crystal; space group; functional; result
ZnCuNi2; P4/mmm; r²SCAN; "interband part of Im ε(ω) at a photon energy of 3 eV 9.5; interband part of Im ε(ω) at a photon energy of 5 eV 11"
Pt2La6Se3S; C2/m; r2SCAN+rVV10; "interband part of Im ε(ω) at a photon energy of 0.5 eV 59; interband part of Im ε(ω) at a photon energy of 0.75 eV 32; interband part of Im ε(ω) at a photon energy of 1 eV 18; interband part of Im ε(ω) at a photon energy of 1.25 eV 9.4; interband part of Im ε(ω) at a photon energy of 1.5 eV 7.0; interband part of Im ε(ω) at a photon energy of 2 eV 3.3"
Zn3CuRh4; I4/mmm; r²SCAN; "interband part of Im ε(ω) at a photon energy of 0.5 eV 105; interband part of Im ε(ω) at a photon energy of 0.75 eV 37; interband part of Im ε(ω) at a photon energy of 1 eV 19; interband part of Im ε(ω) at a photon energy of 1.25 eV 14; interband part of Im ε(ω) at a photon energy of 1.5 eV 12; interband part of Im ε(ω) at a photon energy of 2 eV 12"
Zn4Pt5Mo; P4/mmm; r²SCAN; "interband part of Im ε(ω) at a photon energy of 3 eV 12; interband part of Im ε(ω) at a photon energy of 5 eV 8.2"
Ga2Au7Ba2; C2/m; r²SCAN; "interband part of Im ε(ω) at a photon energy of 0.5 eV 49; interband part of Im ε(ω) at a photon energy of 0.75 eV 38; interband part of Im ε(ω) at a photon energy of 1 eV 30; interband part of Im ε(ω) at a photon energy of 1.25 eV 24; interband part of Im ε(ω) at a photon energy of 1.5 eV 20; interband part of Im ε(ω) at a photon energy of 2 eV 16"
Cu3Mn; Pm-3m; r²SCAN; "interband part of Im ε(ω) at a photon energy of 0.5 eV 75; interband part of Im ε(ω) at a photon energy of 0.75 eV 39; interband part of Im ε(ω) at a photon energy of 1 eV 22; interband part of Im ε(ω) at a photon energy of 1.25 eV 16; interband part of Im ε(ω) at a photon energy of 1.5 eV 13; interband part of Im ε(ω) at a photon energy of 2 eV 13"
Y3Ag2Al4; C2/m; r²SCAN; "interband part of Im ε(ω) at a photon energy of 0.5 eV 36; interband part of Im ε(ω) at a photon energy of 0.75 eV 30; interband part of Im ε(ω) at a photon energy of 1 eV 49; interband part of Im ε(ω) at a photon energy of 1.25 eV 34; interband part of Im ε(ω) at a photon energy of 1.5 eV 23; interband part of Im ε(ω) at a photon energy of 2 eV 14"
In2Ti4CN; P-3m1; r²SCAN; "interband part of Im ε(ω) at a photon energy of 0.5 eV 32; interband part of Im ε(ω) at a photon energy of 0.75 eV 40; interband part of Im ε(ω) at a photon energy of 1 eV 31; interband part of Im ε(ω) at a photon energy of 1.25 eV 25; interband part of Im ε(ω) at a photon energy of 1.5 eV 24; interband part of Im ε(ω) at a photon energy of 2 eV 20"
Ta2YN4; Cmcm; r²SCAN; "interband part of Im ε(ω) at a photon energy of 0.5 eV 1.3; interband part of Im ε(ω) at a photon energy of 0.75 eV 0.82; interband part of Im ε(ω) at a photon energy of 1 eV 1.9; interband part of Im ε(ω) at a photon energy of 1.25 eV 5.8; interband part of Im ε(ω) at a photon energy of 1.5 eV 7.2; interband part of Im ε(ω) at a photon energy of 2 eV 5.9"
InPt2Mg8; C2/m; r²SCAN; "interband part of Im ε(ω) at a photon energy of 0.5 eV 113; interband part of Im ε(ω) at a photon energy of 0.75 eV 65; interband part of Im ε(ω) at a photon energy of 1 eV 39; interband part of Im ε(ω) at a photon energy of 1.25 eV 31; interband part of Im ε(ω) at a photon energy of 1.5 eV 30; interband part of Im ε(ω) at a photon energy of 2 eV 18"
RuMoP; P-62m; r²SCAN; "interband part of Im ε(ω) at a photon energy of 3 eV 22; interband part of Im ε(ω) at a photon energy of 5 eV 13"
ScSmSi; I4/mmm; r²SCAN; "interband part of Im ε(ω) at a photon energy of 3 eV 11; interband part of Im ε(ω) at a photon energy of 5 eV 8.4"
TaNi4Ir; F-43m; r²SCAN; "interband part of Im ε(ω) at a photon energy of 0.5 eV 107; interband part of Im ε(ω) at a photon energy of 0.75 eV 99; interband part of Im ε(ω) at a photon energy of 1 eV 47; interband part of Im ε(ω) at a photon energy of 1.25 eV 35; interband part of Im ε(ω) at a photon energy of 1.5 eV 35; interband part of Im ε(ω) at a photon energy of 2 eV 30"
TaZnBa2O6; Fm-3m; r²SCAN; "interband part of Im ε(ω) at a photon energy of 3 eV 0.27; interband part of Im ε(ω) at a photon energy of 5 eV 0.45"
GaIr4La; P6/mmm; r²SCAN; "interband part of Im ε(ω) at a photon energy of 3 eV 18; interband part of Im ε(ω) at a photon energy of 5 eV 7.9"
ZrRuPtZn; F-43m; r²SCAN; "interband part of Im ε(ω) at a photon energy of 3 eV 21; interband part of Im ε(ω) at a photon energy of 5 eV 11"